Calculated properties

defect-spinel Al₂S₃ (600 K) was studied in r²SCAN, where its lattice heat conductivity equals 3.2 W m⁻¹ K⁻¹, its κ_lat without phonon-isotope scattering equals 3.2 W m⁻¹ K⁻¹, its κ_lat (grain size 100 nm) equals 2.4 W m⁻¹ K⁻¹, its thermal diffusivity due to phonons equals 1.5 mm²/s, its volumetric specific heat at constant volume equals 2.13 MJ/(m³ K) and its heat-capacity-weighted anharmonic linewidth-to-frequency ratio in percent equals 3.4.
Within r²SCAN, RhSbP (P2₁/c) (300 K) is found to have a 50% thermal conductivity accumulation frequency of 66 cm^-1 and a 90% thermal conductivity accumulation frequency of 125 cm^-1.
Bi2WO6 (P42/mnm) was studied in r2SCAN + SOC, where its a-axis electrical conductivity per relaxation time σ/τ of the undoped material at 900 K equals 0.00091 ×10¹⁸ per Ω m s and its c-axis electrical conductivity per relaxation time σ/τ of the undoped material at 900 K equals 0.0014 ×10¹⁸ per Ω m s.
Rb₃PS₄ (Pnma) (300 K) was studied in r2SCAN+rVV10, where its median MFP of heat-carrying phonons equals 5.2 nm, its median vg (heat carriers) equals 1.4 km s⁻¹ and its κ-weighted median phonon relaxation time equals 3.4 ps.
MnCr2Se6 (C2/m) (at 600 K) was studied in r2SCAN+rVV10, where its ω at 50% κph accumulation (100 nm grains) equals 55 cm^-1 and its ω at 90% κph accumulation (100 nm grains) equals 100 cm^-1.
Li₂CdGeS₄ (Pmn2₁) was studied in r²SCAN, where its max. phonon frequency equals 438 cm^-1, its frequency of the uppermost LO branch as q → 0 equals 438 cm^-1, its average phonon frequency ⟨ω⟩ equals 244 cm^-1, its Debye temp. (from avg. phonon frequency) equals 468 K, its widest gap in the phonon density of states equals 51 cm^-1 and its zero-point vibrational energy equals 45.3 meV atom⁻¹.
As measured, Ca(H2PO4)2·H2O (P-1) has a refractive index of 1.5292. Within HSE06, Ca(H2PO4)2·H2O (P-1) is found to have a high-frequency dielectric constant of 2.29, a RI of 1.51, a birefringence of 0.044, a R (below Eg) of 0.042 and a clamped-ion polarisability of 13.2 Å³ per formula unit.
Within HSE06 + SOC, n-type conduction in In₂WO₆ (P4₂/mnm) is found to have a thermopower S with 1e+18 carriers/cm³ at 900 K of -595 μV/K, a thermopower S with 1e+19 carriers/cm³ at 900 K of -398 μV/K, a thermopower S with 1e+20 carriers/cm³ at 900 K of -210 μV/K and a thermopower S with 1e+21 carriers/cm³ at 900 K of -76 μV/K.
Ag₂TeSe₂S (Cc) was studied in r2SCAN + SOC (remark: The undoped crystal's own electrons and holes change the coefficient by 10 μV/K or more up to 10¹⁸ per cm³ at 600 K and up to 10¹⁹ at 900 K, and the second set's often at heavier doping and lower temperature too. Those values hang on the gap, and on giving electrons and holes the same relaxation time. r2SCAN usually makes a gap too narrow. HSE06 gives these bands a gap of 1.24 eV), where its electrical conductivity per relaxation time σ/τ of the undoped material at 600 K equals 0.0057 ×10¹⁸ per Ω m s and its electrical conductivity per relaxation time σ/τ of the undoped material at 900 K equals 0.12 ×10¹⁸ per Ω m s.
Within r2SCAN+rVV10, InSb₂Se₃ (P-3m1) is found to have an average phonon frequency ⟨ω⟩ of 112 cm^-1, a Debye temp. (from avg. phonon frequency) of 215 K, a widest gap in the phonon density of states of 0 cm^-1, a zero-point vibrational energy of 20.8 meV atom⁻¹ and a cV(298 K) of 0.244 J g⁻¹ K⁻¹.
KHTeOF₄ (P2₁) was studied in r²SCAN, where its C46 equals -1.0 GPa.
BiNi₂BP₂O₁₀ (P2₁/m) was studied in r2SCAN+U and HSE06, where its frequency of the strongest IR mode equals 1014 cm^-1, its highest infrared intensity among the vibrational modes equals 2204 km/mol, its summed IR intensity ΣI_IR equals 13471 km/mol and its largest ωLO among the polar modes equals 1192 cm^-1.
Ga4TiO8 (C2/m) (at 300 K) was studied in r²SCAN, where its median vg of heat-carrying phonons along the κ_max direction equals 3.0 km s⁻¹ and its τ_median of heat carriers along the axis of largest κ equals 5.6 ps.
Hole transport in NdSF (P4/nmm) was studied in HSE06, where its thermopower S with 1e+18 carriers/cm³ at 600 K equals 656 μV/K, its thermopower S with 1e+19 carriers/cm³ at 600 K equals 458 μV/K, its thermopower S with 1e+20 carriers/cm³ at 600 K equals 263 μV/K and its thermopower S with 1e+21 carriers/cm³ at 600 K equals 102 μV/K.
SrIrV₂O₈ (P-3m1) was studied in r²SCAN (remark: has imaginary modes; may be too low, without LO-TO splitting), where its max. phonon frequency equals 965 cm^-1.
MoB (I41/amd) was studied in r²SCAN, where its critical temperature Tc (Coulomb pseudopotential μ* = 0.10) equals 1.5 K and its critical temperature Tc (Coulomb pseudopotential μ* = 0.16) equals 0.22 K.